Computed values

Q: What does RPBE//rev-vdW-DF2 give for the dissociation of adsorbed HCOOH into adsorbed CHOH and O on Mo(321) with 2.4 preadsorbed Cp ligands per nm² (slab area 1.67 × 10⁻¹⁴ cm² per cell) (remark: the layer has a lower arrangement that the search missed)?
A: The reaction barrier measured from the adsorbed reactant is 0.22 eV and the reverse barrier height, E_b,rev, from products at infinite separation on the surface is 1.30 eV.

Task: estimate the rev-vdW-DF2 result for the reaction Ti(CH3CH(CH3)O)4* → Ti(CH3CH(CH3)O)3* + CH3CH(CH3)O* on Si-terminated C54-TiSi2(111) precovered with 8.8 Si per nm² (slab area 1.82 × 10⁻¹⁴ cm² per cell) (remark: this method missed its lab check on clean surfaces' barriers; the search may have missed a lower arrangement of the layer; the path may rise further; only an estimate, as no saddle converged).
Answer: reaction barrier measured from the adsorbed reactant 0.38 eV and TS energy vs. gas-phase reactant -1.38 eV

Q: What does rev-vdW-DF2 give for the reaction SiH3CH3* → CH3* + SiH3* on Si-terminated CoSi2(111) precovered with 0.7 iPr-dad per nm² (1.49 nm² cell, iPr-dad: 1,4-diisopropyl-1,4-diazabutadiene) (remark: this method missed its lab check on clean surfaces' barriers)?
A: The reaction barrier measured from the adsorbed reactant is 1.92 eV, the reverse barrier height, E_b,rev, from products at infinite separation on the surface is 2.67 eV and the TS energy vs. gas-phase reactant is 1.55 eV.

Q: What does optB88-vdW//rev-vdW-DF2 give for the reaction Ni(tmeda)(CH3)Cl* → Ni(tmeda)Cl* + CH3* on Al-terminated Ni2Al3(10-11) (tmeda: tetramethylethylenediamine) (remark: the same calculation in rev-vdW-DF2 missed its lab check; a bond is so stretched that an adsorbate may be little more than its pieces)?
A: The reaction barrier measured from the adsorbed reactant is 0.33 eV.

Q: What does r2SCAN+rVV10//rev-vdW-DF2 give for the reaction HCOOH* → COOH* + H* on Ru(10-15) precovered with 0.6 cymene per nm² (1.69 nm² cell, cymene: p-cymene) (remark: the same calculation in rev-vdW-DF2 missed its lab check on clean surfaces' barriers; an adsorbed state may be short-lived; the search may have missed a lower arrangement of the layer)?
A: The reaction barrier measured from the adsorbed reactant is 0.45 eV.

Q: What does r2SCAN+rVV10//rev-vdW-DF2 give for the surface reaction SiCl4(ads) → SiCl3(ads) + Cl(ads) on Co/Si-terminated CoSi(100) initially covered with CO at 3.4 per nm² (slab area 1.17 × 10⁻¹⁴ cm² per cell) (remark: the same calculation in rev-vdW-DF2 missed its lab check on clean surfaces' barriers; DFT didn't follow the whole path; the slab's lower magnetic state isn't used)?
A: The reaction barrier measured from the adsorbed reactant is 0.55 eV and the E_TS(covered) − E_TS(clean), both relative to the gas phase is -0.29 eV.

Task: estimate the r2SCAN+rVV10//rev-vdW-DF2 result for the SiHCl3* → SiHCl2* + Cl* step on Si-terminated t-MoSi2(112) at a C6H6 precoverage of 1.8 nm⁻² (slab area 1.65 × 10⁻¹⁴ cm² per cell) (remark: the same calculation in rev-vdW-DF2 missed its lab check on clean surfaces' barriers; a lower path may have been missed; the saddle is mainly another motion than the bond's breaking).
Answer: reaction barrier measured from the adsorbed reactant 0.59 eV and TS energy vs. gas-phase reactant -0.01 eV

Q: What does RPBE//rev-vdW-DF2 give for the reaction Ru(acac)2(CO)2* → Ru(acac)(CO)2* + acac* on Al-terminated RuAl(100) precovered with 14.9 Al per nm² (1.61 nm² cell, acac: acetylacetonate) (remark: the program warned about an electronic state; an adsorbed state may be short-lived; the layer is metastable; DFT didn't follow the whole path; the reactant is unbound in this method, so this means little)?
A: The reaction barrier measured from the adsorbed reactant is 0.17 eV.